Calculated properties

- amorphous multicomponent oxide with In, Ga and Zn cations in a mole ratio of 2:1:3, Zn atom (bonded to 4 O; to 5 O without the defect; 2.42 Å from the defect) at interstitial H (charge -1; as H on metal; nearest metals Zn at 1.6 Å, In at 1.9 Å, Zn at 2.4 Å, Zn at 2.5 Å and Ga at 2.9 Å): LAK on r2SCAN geometries (remark: such values missed their lab check; a learned potential made the glass; usually not the lowest form at this charge) ⁶⁷Zn NQCC (C_Q) 21.0 MHz
- amorphous Ga-Zn oxide (Ga:Zn = 1:2), Zn atom (bonded to 5 O; to 4 O without the defect; 2.69 Å from the defect) at interstitial H (charge -1; as a hydroxyl; nearest metals Zn at 2.3 Å, Zn at 2.4 Å, Zn at 2.6 Å, Zn at 2.7 Å and Ga at 3.0 Å): r²SCAN (remark: such values missed their lab check; a learned potential made the glass; metals trap two of the electrons, and in HSE06 such forms are almost never as stable as charge +1; includes a lasting rearrangement of the glass) ⁶⁷Zn NQCC (C_Q) 8.7 MHz, asymmetry parameter of the nuclear quadrupole interaction 0.29
- amorphous Ga-Zn mixed oxide with a molar Ga-to-Zn ratio of 1:5, Zn atom (bonded to 4 O; 2.37 Å from the defect) at an O vacancy holding two H (charge +2; as one H on metal and a hydroxyl; the missing O was bonded to 2 Ga and 1 Zn; nearest metals Ga at 1.7 Å, Zn at 2.0 Å, Ga at 2.9 Å, Zn at 3.0 Å and Ga at 3.3 Å): HSE06 on r2SCAN geometries (remark: such values missed their lab check; a learned potential made the glass) ⁶⁷Zn NQCC (C_Q) -28.7 MHz
- amorphous In-Zn oxide (In:Zn = 1:5), Zn atom (bonded to 4 O; 3.85 Å from the defect) at an O vacancy (charge +2; the missing O was bonded to 4 Zn; nearest metals Zn at 1.7 Å, Zn at 2.4 Å, Zn at 2.7 Å, Zn at 2.9 Å and In at 3.1 Å): HSE06 on r2SCAN geometries (remark: such values missed their lab check; a learned potential made the glass; includes a lasting rearrangement of the glass) ⁶⁷Zn NQCC (C_Q) 30.1 MHz
- amorphous InGaZnO₄ cooled from the melt at 3 K/ps, Zn atom (bonded to 4 O at 1.89 to 2.11 Å), no defects, quench #6: r²SCAN (remark: such values missed their lab check; a learned potential made the glass; the sign means little, as η is near 1) ⁶⁷Zn NQCC (C_Q) -27.2 MHz, asymmetry parameter of the nuclear quadrupole interaction 0.98
- amorphous In-Ga-Zn oxide (In:Ga:Zn = 1:3:6), Zn atom (bonded to 5 O; 2.51 Å from the defect) at two interstitial H from a split H2 (charge 0; as one H on metal and a hydroxyl; the metals nearest to either H are Zn at 1.7 Å, Zn at 1.8 Å, Ga at 2.3 Å, Zn at 2.5 Å and In at 2.7 Å): HSE06 on r2SCAN geometries (remark: such values missed their lab check; a learned potential made the glass; the sign means little, as η is near 1) ⁶⁷Zn NQCC (C_Q) 8.8 MHz
- amorphous In-Ga-Zn oxide (In:Ga:Zn = 5:1:6), Zn atom (bonded to 4 O at 1.92 to 2.09 Å), defect-free, quenched sample 7: HSE06 on r2SCAN geometries (remark: such values missed their lab check; a learned potential made the glass; the sign means little, as η is near 1) ⁶⁷Zn NQCC (C_Q) -22.9 MHz
- amorphous multicomponent oxide with In, Ga and Zn cations in a mole ratio of 2:1:2, Zn atom (bonded to 4 O; 3.31 Å from the defect) at interstitial H (charge +1; as a hydroxyl; nearest metals Zn at 2.5 Å, Ga at 2.5 Å, Zn at 2.5 Å, In at 2.7 Å and In at 2.7 Å): LAK on r2SCAN geometries (remark: such values missed their lab check; a learned potential made the glass; includes a lasting rearrangement of the glass) ⁶⁷Zn NQCC (C_Q) 22.5 MHz
- amorphous multicomponent oxide with In, Ga and Zn cations in a mole ratio of 3:1:1, Zn atom (bonded to 4 O; 3.23 Å from the defect) at interstitial H (charge +1; as a hydroxyl; nearest metals In at 2.6 Å, In at 2.6 Å, In at 2.6 Å, Ga at 2.7 Å and In at 2.8 Å): r²SCAN (remark: such values missed their lab check; a learned potential made the glass; includes a lasting rearrangement of the glass) ⁶⁷Zn NQCC (C_Q) 9.5 MHz, asymmetry parameter of the nuclear quadrupole interaction 0.85
- amorphous In-Zn oxide (In:Zn = 1:2), Zn atom (bonded to 4 O; 2.81 Å from the defect) at an O vacancy holding one H (charge -1; as H on metal; the missing O was bonded to 3 Zn; nearest metals Zn at 1.7 Å, Zn at 1.7 Å, Zn at 2.8 Å, Zn at 3.1 Å and In at 3.1 Å): LAK on r2SCAN geometries (remark: such values missed their lab check; a learned potential made the glass; it may ionize in a larger cell; metals trap two of the electrons, and in HSE06 such forms are almost never as stable as charge +1; includes a lasting rearrangement of the glass) ⁶⁷Zn NQCC (C_Q) 36.5 MHz
- amorphous multicomponent oxide with In, Ga and Zn cations in a mole ratio of 1:1:4, Zn atom (bonded to 4 O; 3.15 Å from the defect) at an O vacancy holding one H (charge -1; as H on metal; the missing O was bonded to 2 Ga and 2 Zn; nearest metals Zn at 1.3 Å, Ga at 1.9 Å, Ga at 2.4 Å, Zn at 2.5 Å and Zn at 2.9 Å): LAK on r2SCAN geometries (remark: such values missed their lab check; a learned potential made the glass; metals trap two of the electrons, and in HSE06 such forms are almost never as stable as charge +1) ⁶⁷Zn NQCC (C_Q) 12.0 MHz
- amorphous In-Zn mixed oxide with a molar In-to-Zn ratio of 1:3, Zn atom (bonded to 4 O; 2.33 Å from the defect) at interstitial H (charge +1; as a hydroxyl; nearest metals Zn at 2.3 Å, In at 2.5 Å, In at 2.5 Å, In at 2.7 Å and In at 2.8 Å): r²SCAN (remark: such values missed their lab check; a learned potential made the glass) ⁶⁷Zn NQCC (C_Q) -17.1 MHz, asymmetry parameter of the nuclear quadrupole interaction 0.52
- amorphous Ga-Zn mixed oxide with a molar Ga-to-Zn ratio of 1:1, Zn atom (bonded to 4 O and 1 H; to 5 O without the defect; 1.78 Å from the defect) at an O vacancy holding one H (charge +1; as H on metal; the missing O was bonded to 1 Ga and 3 Zn; nearest metals Zn at 1.7 Å, Zn at 2.0 Å, Ga at 2.1 Å, Zn at 2.9 Å and Ga at 3.4 Å): LAK on r2SCAN geometries (remark: such values missed their lab check; a learned potential made the glass) ⁶⁷Zn NQCC (C_Q) -17.3 MHz
- amorphous In-Ga-Zn oxide (In:Ga:Zn = 2:1:1), Zn atom (bonded to 4 O; 2.89 Å from the defect) at interstitial H (charge +1; as a hydroxyl; nearest metals Zn at 2.5 Å, In at 2.6 Å, Zn at 2.7 Å, Ga at 2.9 Å and Zn at 2.9 Å): HSE06 on r2SCAN geometries (remark: such values missed their lab check; a learned potential made the glass; includes a lasting rearrangement of the glass) ⁶⁷Zn NQCC (C_Q) 24.3 MHz
- amorphous multicomponent oxide with In, Ga and Zn cations in a mole ratio of 3:2:1, Zn atom (with a share of the trapped electrons; neighbours O at 2.01, 2.09 and 2.11 Å; nearest metal Ga at 2.65 Å; 1.59 Å from the defect) at an O vacancy (charge 0; the missing O was bonded to 1 In, 1 Ga and 1 Zn; nearest metals Zn at 1.6 Å, Ga at 1.6 Å, In at 2.2 Å, Ga at 3.2 Å and Ga at 3.7 Å): HSE06 on r2SCAN geometries (remark: such values missed their lab check; a learned potential made the glass) ⁶⁷Zn NQCC (C_Q) -20.4 MHz, asymmetry parameter of the nuclear quadrupole interaction 0.74
- amorphous multicomponent oxide with In, Ga and Zn cations in a mole ratio of 1:3:2, Zn atom (neighbours O at 1.95, 1.97 and 2.01 Å; H at 1.72 Å; nearest metal Zn at 2.89 Å; 1.7 Å from the defect) at an O vacancy holding two H (charge 0; as two H on metals; the missing O was bonded to 1 Ga and 3 Zn; nearest metals Zn at 1.7 Å, Zn at 2.0 Å, Ga at 2.3 Å, Zn at 2.9 Å and Ga at 3.2 Å): HSE06 on r2SCAN geometries (remark: such values missed their lab check; a learned potential made the glass) ⁶⁷Zn NQCC (C_Q) -12.7 MHz, asymmetry parameter of the nuclear quadrupole interaction 0.12
- amorphous In-Zn mixed oxide with a molar In-to-Zn ratio of 1:1, Zn atom (bonded to 4 O; 1.99 Å from the defect) at an O vacancy (charge +2; the missing O was bonded to 1 In and 2 Zn; nearest metals Zn at 2.0 Å, Zn at 2.1 Å, In at 2.2 Å, Zn at 3.4 Å and Zn at 3.6 Å): LAK on r2SCAN geometries (remark: such values missed their lab check; a learned potential made the glass) ⁶⁷Zn NQCC (C_Q) 13.6 MHz